With PBEsol at r2SCAN's lattice, we obtain for a P-for-Ge substitution next to a vacancy on the O sublattice in α-quartz germanium dioxide (C1-symmetric defect with net charge -1) a shortest P–O bond length at the defect of 1.492 Å.